Calculated properties

When a neutral vacancy on the Si sublattice (8-fold site) in Co6TiSi5 (P2/m) (48-site supercell) is calculated with DFT (PBEsol) (remark: doubtful), the total spin moment per cell is 6.054 μB. When BiGaPt2Hf2 (I-42d) is calculated with r2SCAN meta-GGA, the cell volume per atom is 21.0 Å3/atom. When Zn5Rh2La (010) (Immm) (7.5 Å thick) is calculated with r2SCAN meta-GGA, the E_vac − EF is 4.00 eV. When Er substituting for In in delafossite CuInO2 (R-3m) (1 in 7) is calculated with r2SCAN+SOC, the total spin moment per cell is 2.95 μB, the largest local magnetic moment (spin contribution) is 2.839 μB and the largest magnitude of the atomic orbital moment μL is 0.937 μB. We ran DFT (PBEsol) on Cd5Pd4 (I4/mmm) and found that its ΔHf is -0.30 eV atom⁻¹. We ran DFT (PBEsol) on MgLa2SiO6 (I4/m) and found that its electron band mass is 0.57 mₑ. We ran r2SCAN meta-GGA on Cu4Ni2Sc (101) (I4/mmm) (3.7 Å thick) and found that its γ_surf is 1.96 J/m2. We ran HSE06 hybrid DFT on the (100) surface of Nb3B4 (Immm) (6.3 Å film) and found that its DOS near EF (about ±0.2 eV) is 0.286 states/eV per atom. We ran r2SCAN meta-GGA on Al3V4 (100) (I4/mmm) (7.8 Å thick) and found that its average nearest-neighbor distance is 2.522 Å, its extent of the slab's atomic coordinates along the surface normal is 6.206 Å and its closest atom–atom distance is 2.382 Å. We ran r2SCAN meta-GGA on a neutral vacancy on the Al sublattice in Al2MgGeN4 (I-42m) (40-site supercell) and found that its average displacement of first-nearest-neighbor atoms away from the defect site is 0.263 Å and its maximum host-atom displacement is 0.263 Å. We ran HSE12 on CoCrB (Fmmm) and found that its DOS near EF (about ±0.2 eV) is 0.227 states/eV per atom, its spin polarization near EF is -14.30 % and its largest local magnetic moment (spin contribution) is 1.922 μB. When a neutral vacancy on the Rb sublattice (10-fold site) in CoRb5TeO2 (P4/mmm) (36-site supercell) is calculated with DFT-LDA, the total spin moment per cell is 8.999 μB and the largest local magnetic moment (spin contribution) is 1.844 μB. When AlCo8 (100) (I4/mmm) (11.1 Å thick) is calculated with DFT (PBEsol), the γ_surf is 3.02 J/m2. When a (10-10) film of Na3Sr3Sb2Bi (about 14 Å thick (on the ordered crystal's own axes), with Eu for the outermost Sr) is calculated with DFT (PBEsol), the total magnetic moment per atom is 0.78 μB/atom. We ran DFT (PBEsol) on neutral Si on the As site in SnCd2SiAs4 (I-42m) (32-site supercell) and found that its DOS near EF (about ±0.4 eV) is 0.219 states/eV per atom. When Pb substituting for Bi (next to 3 S and 3 Te) in Bi3Sb3S4Te5 (P1) (1 in 6) is calculated with rVV10, the substitution energy is 0.09 eV.